Relaxed structures from a DFT study of an N vacancy near the interface of pseudomorphic Al0.5Ga0.5N on GaN(0001)

They can include metastable forms and reference structures, such as a clean host or a free molecule. Learned potentials proposed many of the starting structures, and made any amorphous part.

A periodic cell (Al80Ga240N319, charge +1), relaxed in HSE06:
639
Lattice="12.7344 11.0283 0 -12.7344 11.0283 0 0 0 25.6158" pbc="T T T"
N 0.002 1.839 0.726
N -4.778 4.594 0.681
N -1.59 4.597 0.727
N 1.589 4.593 0.684
N 4.777 4.596 0.729
N -6.37 7.351 0.681
N -3.183 7.354 0.726
N -0.004 7.352 0.684
N 3.185 7.354 0.736
N 6.365 7.352 0.684
N -11.141 10.11 0.725
N -7.962 10.108 0.681
N -4.775 10.111 0.725
N -1.596 10.109 0.681
N 1.592 10.111 0.729
N 4.773 10.109 0.684
N 7.961 10.111 0.726
N 11.14 10.108 0.681
N -9.554 12.865 0.681
N -6.367 12.868 0.726
N -3.187 12.866 0.681
N 0.001 12.868 0.726
N 3.181 12.865 0.682
N 6.369 12.868 0.726
N 9.549 12.866 0.681
N -4.779 15.623 0.682
N -1.591 15.625 0.726
N 1.589 15.622 0.681
N 4.777 15.625 0.726
N -3.182 18.382 0.726
N -0.003 18.379 0.681
N 3.185 18.381 0.725
Ga -3.191 3.673 1.331
Ga 0.001 3.676 1.344
Ga 3.178 3.668 1.328
Ga -4.783 6.43 1.332
Ga -1.592 6.435 1.344
Ga 1.58 6.427 1.313
Ga 4.786 6.433 1.328
Ga -9.547 9.192 1.345
Ga -6.374 9.187 1.332
Ga -3.182 9.194 1.344
Ga -0.01 9.191 1.328
Ga 3.188 9.201 1.328
Ga 6.366 9.19 1.328
Ga 9.557 9.194 1.344
Ga -11.139 11.948 1.345
Ga -7.964 11.942 1.331
Ga -4.771 11.95 1.345
Ga -1.599 11.946 1.331
Ga 4.771 11.949 1.33
Ga 11.137 11.944 1.331
Ga 1.595 11.955 1.344
Ga 7.964 11.952 1.344
Ga -6.36 14.705 1.344
Ga -3.188 14.701 1.331
Ga 0.004 14.709 1.345
Ga 3.178 14.704 1.331
Ga 6.371 14.709 1.345
Ga -4.777 17.458 1.33
Ga -1.586 17.464 1.345
Ga 1.586 17.459 1.332
Ga 4.779 17.465 1.346
Ga -0.005 20.215 1.332
N -3.185 3.676 3.294
N 0.003 3.68 3.304
N 3.181 3.675 3.294
N -4.777 6.432 3.295
N -1.588 6.435 3.304
N 1.589 6.433 3.306
N 4.775 6.435 3.314
N -9.55 9.191 3.302
N -6.37 9.189 3.294
N -3.183 9.192 3.302
N -0.004 9.19 3.294
N 3.184 9.191 3.314
N 6.365 9.19 3.294
N 9.552 9.192 3.302
N -11.142 11.949 3.302
N -7.962 11.946 3.294
N -4.775 11.95 3.303
N -1.595 11.947 3.294
N 1.594 11.946 3.304
N 4.772 11.943 3.296
N 7.96 11.949 3.302
N 11.141 11.948 3.295
N -6.368 14.708 3.304
N -3.188 14.704 3.294
N 0.001 14.704 3.303
N 3.181 14.702 3.295
N 6.368 14.704 3.303
N -4.782 17.462 3.296
N -1.592 17.462 3.303
N 1.589 17.46 3.294
N 4.777 17.462 3.303
N -0.003 20.217 3.294
Ga 3.181 7.352 3.825
Ga -0.002 1.836 3.928
Ga -4.776 4.596 3.932
Ga -1.595 4.594 3.928
Ga 1.593 4.585 3.928
Ga 4.772 4.584 3.925
Ga -6.368 7.353 3.932
Ga -3.188 7.353 3.928
Ga -0.009 7.36 3.928
Ga 6.376 7.36 3.928
Ga -11.144 10.107 3.929
Ga -7.959 10.108 3.932
Ga -4.78 10.109 3.928
Ga -1.597 10.113 3.93
Ga 1.579 10.114 3.925
Ga 4.785 10.114 3.928
Ga 7.963 10.112 3.927
Ga 11.145 10.11 3.932
Ga -9.551 12.861 3.93
Ga -6.37 12.864 3.928
Ga -3.185 12.868 3.932
Ga -0.004 12.867 3.928
Ga 3.184 12.869 3.931
Ga 6.367 12.867 3.928
Ga 9.552 12.868 3.932
Ga -4.774 15.624 3.931
Ga -1.593 15.623 3.929
Ga 1.592 15.625 3.932
Ga 4.773 15.624 3.929
Ga -3.183 18.381 3.928
Ga 0 18.381 3.932
Ga 3.182 18.38 3.929
N 0.004 1.846 5.888
N -4.775 4.593 5.891
N -1.589 4.598 5.888
N 1.606 4.615 5.888
N 4.759 4.614 5.887
N -6.365 7.352 5.891
N -3.176 7.353 5.889
N 0.023 7.356 5.888
N 6.343 7.356 5.888
N -11.144 10.111 5.889
N -7.96 10.111 5.89
N -4.777 10.111 5.889
N -1.59 10.108 5.889
N 1.599 10.087 5.887
N 4.766 10.087 5.888
N 7.955 10.107 5.888
N 11.142 10.112 5.89
N -9.552 12.871 5.889
N -6.374 12.874 5.888
N -3.185 12.867 5.89
N 0.002 12.858 5.888
N 3.183 12.861 5.89
N 6.362 12.858 5.888
N 9.551 12.867 5.89
N -4.781 15.627 5.89
N -1.594 15.621 5.889
N 1.591 15.621 5.891
N 4.774 15.621 5.889
N -3.194 18.381 5.889
N -0.004 18.38 5.891
N 3.182 18.379 5.889
Ga -3.184 3.676 6.524
Ga -0.004 3.679 6.526
Ga 3.183 3.67 6.53
Ga -4.775 6.433 6.524
Ga -1.593 6.43 6.526
Ga 1.588 6.433 6.533
Ga 4.779 6.43 6.535
Ga -9.552 9.189 6.524
Ga -6.368 9.19 6.524
Ga -3.187 9.192 6.524
Ga -0.007 9.194 6.53
Ga 3.182 9.196 6.534
Ga 6.372 9.194 6.53
Ga 9.551 9.192 6.524
Ga -11.144 11.946 6.524
Ga -7.96 11.946 6.525
Ga -4.779 11.949 6.524
Ga -1.595 11.948 6.525
Ga 1.593 11.949 6.526
Ga 4.772 11.949 6.527
Ga 7.96 11.948 6.524
Ga 11.144 11.95 6.524
Ga -6.366 14.707 6.526
Ga -3.184 14.704 6.524
Ga -0.001 14.702 6.523
Ga 3.183 14.705 6.524
Ga 6.365 14.702 6.523
Ga -4.776 17.459 6.527
Ga -1.595 17.46 6.523
Ga 1.59 17.461 6.524
Ga 4.775 17.461 6.523
Ga 0 20.218 6.524
N -3.182 3.677 8.48
N 0.002 3.68 8.481
N 3.183 3.676 8.48
N -4.774 6.433 8.48
N -1.588 6.435 8.481
N 1.601 6.44 8.471
N 4.764 6.439 8.474
N -9.552 9.19 8.482
N -6.368 9.19 8.48
N -3.185 9.191 8.482
N -0.002 9.191 8.48
N 3.182 9.179 8.474
N 6.366 9.191 8.48
N 9.549 9.191 8.482
N -11.144 11.948 8.482
N -7.96 11.948 8.48
N -4.778 11.949 8.482
N -1.593 11.947 8.48
N 1.592 11.942 8.481
N 4.773 11.942 8.479
N 7.958 11.947 8.482
N 11.143 11.949 8.48
N -6.372 14.709 8.481
N -3.187 14.706 8.48
N -0.002 14.702 8.482
N 3.183 14.701 8.48
N 6.366 14.702 8.482
N -4.782 17.463 8.479
N -1.596 17.461 8.482
N 1.59 17.46 8.48
N 4.774 17.46 8.482
N -0.001 20.219 8.48
Ga -0.002 1.837 9.119
Ga -4.776 4.595 9.115
Ga -1.594 4.595 9.12
Ga 1.594 4.59 9.118
Ga 4.771 4.588 9.122
Ga -6.367 7.352 9.115
Ga -3.187 7.353 9.118
Ga -0.004 7.358 9.118
Ga 3.181 7.352 9.137
Ga 6.371 7.358 9.119
Ga -11.145 10.107 9.118
Ga -7.959 10.108 9.115
Ga -4.78 10.109 9.118
Ga -1.597 10.112 9.118
Ga 1.583 10.11 9.122
Ga 4.782 10.111 9.119
Ga 7.961 10.111 9.121
Ga 11.144 10.111 9.115
Ga -9.551 12.862 9.118
Ga -6.371 12.865 9.119
Ga -3.185 12.868 9.116
Ga -0.004 12.866 9.119
Ga 3.183 12.867 9.117
Ga 6.366 12.866 9.119
Ga 9.552 12.868 9.116
Ga -4.775 15.624 9.118
Ga -1.594 15.622 9.118
Ga 1.591 15.624 9.115
Ga 4.773 15.622 9.118
Ga -3.185 18.381 9.118
Ga 0 18.381 9.115
Ga 3.181 18.379 9.117
N -0.003 1.838 11.076
N -4.774 4.596 11.07
N -1.595 4.594 11.076
N 1.593 4.6 11.069
N 4.771 4.597 11.074
N -6.366 7.353 11.07
N -3.186 7.351 11.076
N 0.004 7.353 11.069
N 3.18 7.351 11.081
N 6.365 7.353 11.069
N -11.147 10.109 11.077
N -7.958 10.111 11.071
N -4.779 10.108 11.076
N -1.59 10.11 11.071
N 1.59 10.105 11.074
N 4.774 10.108 11.069
N 7.954 10.107 11.077
N 11.143 10.111 11.071
N -9.55 12.869 11.072
N -6.372 12.867 11.076
N -3.183 12.867 11.071
N -0.003 12.863 11.076
N 3.184 12.866 11.071
N 6.363 12.863 11.076
N 9.552 12.867 11.071
N -4.776 15.625 11.071
N -1.596 15.621 11.076
N 1.592 15.623 11.071
N 4.772 15.621 11.076
N -3.189 18.379 11.076
N 0 18.381 11.07
N 3.18 18.379 11.076
Ga -3.188 3.675 11.717
Ga 0 3.677 11.707
Ga 3.18 3.674 11.719
Ga -4.779 6.431 11.716
Ga -1.592 6.434 11.707
Ga 1.587 6.431 11.723
Ga 4.777 6.434 11.713
Ga -9.551 9.191 11.705
Ga -6.371 9.188 11.716
Ga -3.184 9.191 11.706
Ga -0.004 9.189 11.719
Ga 3.184 9.193 11.713
Ga 6.364 9.189 11.719
Ga 9.552 9.191 11.706
Ga -11.142 11.948 11.706
Ga -7.963 11.945 11.717
Ga -4.775 11.948 11.706
Ga -1.596 11.946 11.717
Ga 1.592 11.949 11.707
Ga 4.772 11.947 11.718
Ga 7.96 11.949 11.706
Ga 11.139 11.946 11.716
Ga -6.366 14.705 11.707
Ga -3.187 14.703 11.717
Ga 0 14.705 11.705
Ga 3.18 14.703 11.716
Ga 6.367 14.705 11.705
Ga -4.778 17.46 11.718
Ga -1.591 17.462 11.705
Ga 1.588 17.46 11.715
Ga 4.776 17.462 11.704
Ga -0.004 20.217 11.716
N -3.214 3.659 13.682
N 0.031 3.695 13.658
N 3.152 3.66 13.682
N -4.806 6.416 13.682
N 1.561 6.416 13.684
N -1.561 6.452 13.658
N 4.805 6.451 13.661
N -9.521 9.208 13.658
N -6.398 9.173 13.682
N -3.154 9.208 13.659
N -0.031 9.172 13.682
N 3.213 9.208 13.661
N 6.335 9.172 13.682
N 9.58 9.208 13.659
N -7.99 11.931 13.682
N -1.623 11.93 13.682
N 4.744 11.929 13.682
N 11.112 11.93 13.682
N -11.113 11.966 13.659
N -4.746 11.966 13.659
N 1.621 11.964 13.659
N 7.988 11.965 13.659
N -6.339 14.723 13.659
N -3.216 14.687 13.682
N 0.029 14.721 13.658
N 3.152 14.686 13.682
N 6.397 14.721 13.658
N -4.808 17.445 13.682
N 1.56 17.444 13.682
N -1.563 17.479 13.658
N 4.805 17.479 13.658
N -0.032 20.201 13.682
Ga 0.001 1.839 14.279
Al -4.778 4.595 14.265
Ga -1.59 4.597 14.28
Al 1.589 4.594 14.269
Ga 4.777 4.596 14.282
Al -6.37 7.351 14.265
Ga -3.183 7.354 14.279
Al -0.003 7.352 14.268
Ga 3.185 7.354 14.284
Al 6.365 7.352 14.268
Ga -11.141 10.11 14.278
Al -7.961 10.108 14.265
Ga -4.775 10.111 14.279
Al -1.595 10.109 14.266
Ga 1.593 10.111 14.282
Al 4.774 10.109 14.269
Ga 7.961 10.111 14.28
Al 11.141 10.109 14.265
Al -9.553 12.865 14.266
Ga -6.366 12.868 14.28
Al -3.186 12.866 14.266
Ga 0.001 12.868 14.279
Al 3.181 12.866 14.266
Ga 6.369 12.868 14.279
Al 9.549 12.866 14.266
Al -4.778 15.623 14.266
Ga -1.59 15.625 14.279
Al 1.589 15.623 14.265
Ga 4.777 15.625 14.278
Ga -3.182 18.382 14.279
Al -0.002 18.38 14.265
Ga 3.185 18.382 14.278
N 0.028 1.856 16.237
N -4.809 4.576 16.161
N -1.564 4.612 16.237
N 1.559 4.577 16.163
N 4.803 4.612 16.238
N -6.4 7.334 16.161
N -0.033 7.334 16.163
N 6.333 7.334 16.163
N -3.155 7.369 16.236
N 3.211 7.369 16.239
N -11.115 10.126 16.236
N -7.992 10.091 16.161
N -4.747 10.126 16.236
N -1.625 10.09 16.162
N 1.62 10.126 16.238
N 4.742 10.09 16.163
N 7.986 10.126 16.237
N 11.109 10.091 16.161
N -9.584 12.849 16.162
N -3.217 12.848 16.161
N 3.15 12.847 16.161
N 9.517 12.848 16.161
N -6.339 12.884 16.237
N 0.028 12.883 16.237
N 6.395 12.883 16.237
N -4.809 15.605 16.162
N -1.564 15.64 16.236
N 1.558 15.604 16.161
N 4.803 15.64 16.236
N -3.156 18.397 16.236
N -0.034 18.362 16.161
N 3.211 18.397 16.236
Ga -3.194 3.671 16.806
Al 0.004 3.679 16.803
Ga 3.173 3.671 16.808
Ga -4.786 6.428 16.805
Al -1.588 6.436 16.803
Ga 1.581 6.428 16.809
Al 4.78 6.436 16.804
Al -9.547 9.193 16.801
Ga -6.377 9.185 16.805
Al -3.179 9.194 16.802
Ga -0.011 9.185 16.808
Al 3.188 9.194 16.804
Ga 6.357 9.185 16.808
Al 9.555 9.194 16.802
Ga -7.969 11.942 16.806
Ga -1.602 11.942 16.806
Ga 4.765 11.943 16.807
Ga 11.132 11.942 16.806
Al -11.138 11.95 16.802
Al -4.771 11.95 16.801
Al 1.596 11.951 16.803
Al 7.963 11.951 16.802
Al -6.363 14.707 16.803
Ga -3.194 14.699 16.806
Al 0.004 14.708 16.801
Ga 3.173 14.699 16.805
Al 6.371 14.708 16.801
Ga -4.785 17.456 16.807
Al -1.587 17.465 16.801
Ga 1.582 17.456 16.805
Al 4.78 17.465 16.801
Ga -0.01 20.213 16.805
N 0.034 3.697 18.697
N -1.558 6.453 18.697
N 4.808 6.453 18.699
N -9.518 9.21 18.695
N -3.15 9.21 18.696
N 3.217 9.21 18.699
N 9.584 9.21 18.696
N -11.109 11.968 18.696
N -4.742 11.967 18.696
N 1.625 11.967 18.697
N 7.992 11.967 18.696
N -6.334 14.725 18.697
N 0.033 14.724 18.696
N 6.401 14.724 18.696
N -1.559 17.481 18.696
N 4.809 17.481 18.695
N -3.216 3.658 18.765
N 3.151 3.659 18.767
N -4.808 6.415 18.765
N 1.56 6.415 18.768
N -6.4 9.172 18.765
N -0.032 9.172 18.767
N 6.335 9.172 18.767
N -7.991 11.93 18.765
N -1.624 11.929 18.765
N 4.743 11.929 18.766
N 11.11 11.929 18.765
N -3.216 14.687 18.765
N 3.151 14.686 18.765
N -4.808 17.444 18.766
N 1.559 17.443 18.764
N -0.032 20.201 18.765
Ga 0.008 1.843 19.334
Al -4.782 4.592 19.333
Ga -1.585 4.6 19.335
Al 1.585 4.592 19.335
Ga 4.783 4.6 19.336
Al -6.374 7.349 19.333
Al -0.007 7.349 19.335
Al 6.361 7.349 19.335
Ga -3.177 7.357 19.334
Ga 3.191 7.357 19.337
Ga -11.135 10.114 19.334
Al -7.966 10.106 19.333
Ga -4.768 10.114 19.334
Al -1.599 10.107 19.334
Ga 1.599 10.115 19.336
Al 4.769 10.107 19.335
Ga 7.967 10.115 19.335
Al 11.136 10.106 19.333
Al -9.557 12.863 19.334
Ga -6.36 12.871 19.334
Al -3.19 12.863 19.334
Ga 0.007 12.872 19.334
Al 3.177 12.864 19.334
Ga 6.375 12.872 19.334
Al 9.544 12.863 19.334
Al -4.782 15.62 19.334
Ga -1.584 15.629 19.334
Al 1.585 15.621 19.333
Ga 4.783 15.629 19.334
Ga -3.176 18.386 19.334
Al -0.006 18.377 19.333
Ga 3.191 18.385 19.334
N -4.811 4.575 21.227
N 1.556 4.576 21.23
N -6.403 7.332 21.227
N -0.035 7.332 21.23
N 6.331 7.332 21.23
N -7.995 10.089 21.227
N -1.627 10.089 21.228
N 4.739 10.089 21.23
N 11.107 10.089 21.227
N -9.586 12.847 21.228
N -3.219 12.847 21.227
N 3.148 12.846 21.228
N 9.515 12.847 21.227
N -4.811 15.604 21.228
N 1.556 15.603 21.227
N -0.036 18.361 21.227
N 0.03 1.856 21.297
N -1.562 4.613 21.297
N 4.805 4.613 21.299
N -3.154 7.37 21.297
N 3.213 7.37 21.301
N -11.113 10.127 21.296
N -4.746 10.127 21.296
N 1.622 10.127 21.299
N 7.989 10.127 21.298
N -6.338 12.884 21.297
N 0.03 12.884 21.297
N 6.397 12.884 21.297
N -1.562 15.641 21.296
N 4.805 15.641 21.296
N -3.154 18.398 21.297
N 3.213 18.398 21.296
Ga -3.195 3.671 21.863
Al 0.004 3.679 21.865
Ga 3.173 3.67 21.863
Ga -4.787 6.428 21.863
Al -1.588 6.436 21.865
Ga 1.581 6.427 21.864
Al 4.78 6.436 21.866
Al -9.546 9.193 21.864
Ga -6.378 9.185 21.863
Al -3.18 9.194 21.864
Ga -0.012 9.185 21.863
Al 3.188 9.194 21.866
Ga 6.357 9.185 21.863
Al 9.556 9.194 21.864
Al -11.138 11.95 21.864
Ga -7.969 11.941 21.863
Ga -1.603 11.942 21.863
Ga 4.765 11.943 21.863
Ga 11.132 11.942 21.863
Al -4.771 11.95 21.864
Al 1.596 11.952 21.865
Al 7.964 11.951 21.865
Al -6.362 14.707 21.865
Ga -3.194 14.699 21.863
Al 0.005 14.708 21.864
Ga 3.173 14.7 21.863
Al 6.372 14.708 21.864
Ga -4.785 17.456 21.863
Al -1.587 17.465 21.864
Ga 1.581 17.456 21.863
Al 4.78 17.465 21.864
Ga -0.01 20.213 21.863
N -3.218 3.657 23.824
N 0.035 3.697 23.762
N 3.149 3.657 23.826
N -4.81 6.414 23.823
N 1.558 6.414 23.829
N -1.557 6.454 23.762
N 4.81 6.454 23.766
N -9.516 9.211 23.761
N -6.402 9.171 23.823
N -3.149 9.211 23.761
N -0.035 9.171 23.826
N 3.218 9.211 23.766
N 6.333 9.171 23.826
N 9.586 9.211 23.761
N -7.993 11.928 23.823
N -1.626 11.929 23.824
N 4.741 11.928 23.825
N 11.108 11.928 23.823
N -11.108 11.968 23.761
N -4.741 11.968 23.761
N 1.626 11.968 23.763
N 7.994 11.968 23.762
N -6.333 14.725 23.763
N -3.218 14.685 23.824
N 0.035 14.725 23.761
N 3.149 14.685 23.824
N 6.402 14.725 23.761
N -4.81 17.442 23.825
N 1.557 17.442 23.823
N -1.557 17.482 23.761
N 4.81 17.482 23.761
N -0.034 20.199 23.823
Ga 0.005 1.84 24.387
Al -4.78 4.594 24.396
Ga -1.588 4.598 24.387
Al 1.587 4.591 24.394
Ga 4.781 4.596 24.385
Al -6.372 7.35 24.396
Ga -3.181 7.356 24.387
Al -0.007 7.351 24.394
Ga 3.188 7.356 24.384
Al 6.366 7.351 24.394
Ga -11.138 10.111 24.387
Al -7.963 10.107 24.396
Ga -4.772 10.113 24.387
Al -1.598 10.109 24.395
Ga 1.594 10.115 24.385
Al 4.773 10.11 24.394
Ga 7.966 10.114 24.386
Al 11.139 10.107 24.396
Al -9.555 12.862 24.395
Ga -6.362 12.868 24.387
Al -3.188 12.865 24.396
Ga 0.004 12.871 24.387
Al 3.18 12.866 24.396
Ga 6.373 12.871 24.387
Al 9.547 12.865 24.396
Al -4.779 15.621 24.396
Ga -1.587 15.627 24.387
Al 1.588 15.622 24.396
Ga 4.78 15.628 24.387
Ga -3.177 18.384 24.387
Al -0.004 18.379 24.396
Ga 3.188 18.384 24.387
